DFT results

At the r2SCAN+rVV10 level, C4H5NO2S2 in P212121 shows an avg. Bader charge (C) of 0.53 e, an avg. Bader charge (H) of 0.28 e, an avg. Bader charge (O) of -1.22 e, an avg. Bader charge (N) of -1.26 e and an avg. Bader charge (S) of 0.10 e.
At the r2SCAN+U level, CsBe2UCl8 in R-3 shows an avg. Bader charge (Cs) of 0.90 e, an avg. Bader charge (Be) of 1.73 e, an avg. Bader charge (U) of 2.18 e and an avg. Bader charge (Cl) of -0.82 e.
According to r2SCAN, Fe5Ga2B2 in Cmce has an avg. Bader charge (Fe) of 0.30 e, an avg. Bader charge (Ga) of -0.07 e and an avg. Bader charge (B) of -0.68 e.
According to r2SCAN, CuSbSe in Pnma has an avg. Bader charge (Cu) of 0.34 e, an avg. Bader charge (Sb) of 0.30 e and an avg. Bader charge (Se) of -0.64 e.
According to r2SCAN+U, CrP4O12 in C2/c has an avg. Bader charge (Cr) of 2.15 e, an avg. Bader charge (P) of 3.87 e and an avg. Bader charge (O) of -1.47 e.
According to r2SCAN, Nb2VSb in Ama2 has an avg. Bader charge (Nb) of 0.33 e, an avg. Bader charge (V) of 0.52 e and an avg. Bader charge (Sb) of -1.19 e.
At the r2SCAN level, Ba2(TeO2)(TeO3) in Pm shows an avg. Bader charge (Ba) of 1.64 e, an avg. Bader charge (Te) of 1.57 e and an avg. Bader charge (O) of -1.28 e.
According to r2SCAN, NaCu3MnS4 in P-43m has an avg. Bader charge (Na) of 0.85 e, an avg. Bader charge (Cu) of 0.57 e, an avg. Bader charge (Mn) of 1.15 e and an avg. Bader charge (S) of -0.93 e.
According to r2SCAN, KAg5Cl6 in C2/m has an avg. Bader charge (K) of 0.84 e, an avg. Bader charge (Ag) of 0.61 e and an avg. Bader charge (Cl) of -0.65 e.
According to r2SCAN+rVV10, Cs3NdPm2S6 in C2/m has an avg. Bader charge (Cs) of 0.79 e, an avg. Bader charge (Nd) of 1.97 e, an avg. Bader charge (Pm) of 1.96 e and an avg. Bader charge (S) of -1.37 e.
According to r2SCAN+rVV10, Rb2Cr2SnSe6 in C2/m has an avg. Bader charge (Rb) of 0.80 e, an avg. Bader charge (Cr) of 1.29 e, an avg. Bader charge (Sn) of 1.39 e and an avg. Bader charge (Se) of -0.93 e.
According to r2SCAN+U, Sr3Co2O6 in C2/m has an avg. Bader charge (Sr) of 1.59 e, an avg. Bader charge (Co) of 1.58 e and an avg. Bader charge (O) of -1.32 e.
At the r2SCAN level, YRh5Si2 in Immm shows an avg. Bader charge (Y) of 1.84 e, an avg. Bader charge (Rh) of -0.79 e and an avg. Bader charge (Si) of 1.06 e.
At the r2SCAN+rVV10 level, K2HfTeSe2 in Cmcm shows an avg. Bader charge (K) of 0.82 e, an avg. Bader charge (Hf) of 1.95 e, an avg. Bader charge (Te) of -1.15 e and an avg. Bader charge (Se) of -1.22 e.
At the r2SCAN+rVV10 level, Rb3AlP2 in Ibam shows an avg. Bader charge (Rb) of 0.72 e, an avg. Bader charge (Al) of 2.05 e and an avg. Bader charge (P) of -2.11 e.
At the r2SCAN level, Hf2CrZn in P4/mmm shows an avg. Bader charge (Hf) of 0.99 e, an avg. Bader charge (Cr) of -0.87 e and an avg. Bader charge (Zn) of -1.11 e.
According to r2SCAN, CaBi2(O2)(PO4)2 in Fdd2 has an avg. Bader charge (Ca) of 1.68 e, an avg. Bader charge (Bi) of 2.09 e, an avg. Bader charge (P) of 3.87 e and an avg. Bader charge (O) of -1.36 e.
At the r2SCAN level, Li3PaGe2Se6 in C2/m shows an avg. Bader charge (Li) of 0.91 e, an avg. Bader charge (Pa) of 2.14 e, an avg. Bader charge (Ge) of 0.78 e and an avg. Bader charge (Se) of -1.07 e.
At the r2SCAN+rVV10 level, C10H15Cl2CrO in P-1 shows an avg. Bader charge (Cr) of 1.73 e, an avg. Bader charge (H) of 0.05 e, an avg. Bader charge (C) of -0.06 e, an avg. Bader charge (O) of -0.72 e and an avg. Bader charge (Cl) of -0.58 e.
At the r2SCAN+U level, Sr4CrNb3O12 in Im-3m shows an avg. Bader charge (Sr) of 1.64 e, an avg. Bader charge (Cr) of 1.88 e, an avg. Bader charge (Nb) of 2.61 e and an avg. Bader charge (O) of -1.35 e.
At the r2SCAN level, La2Pd12As7 in P-3 shows an avg. Bader charge (La) of 1.62 e, an avg. Bader charge (Pd) of -0.17 e and an avg. Bader charge (As) of -0.16 e.
According to r2SCAN, CaSc2In3 in P4/mmm has an avg. Bader charge (Ca) of 1.28 e, an avg. Bader charge (Sc) of 1.35 e and an avg. Bader charge (In) of -1.33 e.
At the r2SCAN level, La(SeO3)F in P21/c shows an avg. Bader charge (La) of 2.34 e, an avg. Bader charge (Se) of 2.05 e, an avg. Bader charge (O) of -1.20 e and an avg. Bader charge (F) of -0.80 e.
According to r2SCAN+rVV10, Pt3IrS8 in R-3m has an avg. Bader charge (Pt) of 0.52 e, an avg. Bader charge (Ir) of 0.66 e and an avg. Bader charge (S) of -0.28 e.